{"compound": "reaction Ir(EtCp)(chd)* → Ir(chd)* + (EtCp)* on Ir(211) precovered with 1.6 (EtCp) per nm²", "system": "1.82 nm² cell, chd: 1,3-cyclohexadiene", "method": "harmonic transition-state theory on r²SCAN+rVV10//rev-vdW-DF2", "remark": "the same calculation in rev-vdW-DF2 missed its lab check on clean surfaces' barriers; the barrier may be far too high, as the path may not begin at the reactant's lowest pose; may be too fast, as any rise to the separated fragments isn't counted", "log₁₀ of the reaction probability per gas-surface collision at 300 °C, without blocking by the layer": 0.0}
{"compound": "the second intermediate in the aqueous cleavage of the Ge-Ge bond of GeH3-GeH3 (a cluster model of germanium) by F⁻ with NH4⁺", "system": "3 further explicit waters, etchant at 1 mol/L, its parts already together, direct path with no adduct; at this point: with the bond broken and a new group on the center", "method": "B3LYP-D4/C-PCM", "r(Ge–Ge_leaving) [Å]": 4.456}
{"compound": "H-Ge(111) surface with each top Ge atom singly terminated", "system": "etch step (*Ge)GeHCl2 + H2O(g) → *GeH + GeHCl2(OH)(g) (H2O breaking the last Ge-Ge back bond), 1.25 nm² cell", "method": "rev-vdW-DF2//r²SCAN+rVV10", "remark": "not checked against measurements", "adsorption energy E_ads before reaction (negative = exothermic) [eV]": -0.24, "reaction energy ΔEr (free reactants → free products) [eV]": 0.53, "energy change on forming the adsorbed products from the separated reactants [eV]": 0.30, "energy required to desorb the volatile reaction product [eV]": 0.23}
{"compound": "non-crystalline Ga₂O₃", "system": "Ga atom (bonded to 5 O at 1.84 to 2.03 Å), defect-free, quenched sample 6", "method": "LAK on r²SCAN geometries", "remark": "such values missed their lab check; a learned potential made the glass; the sign means little, as η is near 1", "quadrupole interaction constant C_Q of the ⁷¹Ga nucleus [MHz]": -25.5}
{"compound": "aqueous reaction H2O2 + Si(OH)3(OSi(OH)2(NHSiH3)) → SiH3(NH2) + Si(OH)2(OOH)(OSi(OH)3)", "system": "undissociated molecules at 1 mol/L in pure water, no explicit solvent", "method": "r²SCAN-D4/SMD//B3LYP-D4", "remark": "checked against only a few measurements", "Gibbs free energy change for the reaction at 25 °C [kJ mol⁻¹]": -18.4}
{"compound": "interstitial O atom near the interface of a Si₄O₅N₂ layer on Si(001)", "system": "2.7 Å into the amorphous Si4O5N2 from interface 1, bonded to 1 N + 1 Si at charge 0, bonded to 2 Si at charge -2, Fermi level at the VBM of Si, against O2 molecules", "method": "HISS", "remark": "one site in one model; not checked against measurements", "ΔEf, charge state 0 [eV]": 0.06, "ΔEf, charge state -2 [eV]": 1.64}
{"compound": "the aqueous cleavage of the Ge-Ge bond of GeH(OH)2-GeH3 (a cluster model of germanium) by water (helped by H3PO4)", "system": "3 further explicit waters, etchant at 1 mol/L, direct path with no adduct", "method": "ωB97M-V/C-PCM//B3LYP-D4", "remark": "this method missed its lab check; the change with temperature is unreliable; ωB97M-V's barriers for Ge and SiGe are far above those from measured etch rates", "log10 of the Eyring rate constant per bond (s⁻¹) at 80 °C and 1 M etchant": -11.6, "log10 of the Eyring rate constant per bond (s⁻¹) at 160 °C and 1 M etchant": -8.9}
{"compound": "HfO2", "space_group": "Pca21", "system": "Si on Hf's site next to a vacancy of O, charge +1, at a 4-fold site of O, C1 symmetry, atom: the defect's Si, with 6 O as neighbours", "method": "r2SCAN", "Einstein frequency along the stiffest axis (all other atoms fixed) [1/cm]": 516, "single-atom vibrational frequency along the axis of intermediate stiffness with all other atoms frozen [1/cm]": 445, "lowest principal Einstein frequency of the atom with the rest of the lattice held fixed [1/cm]": 404}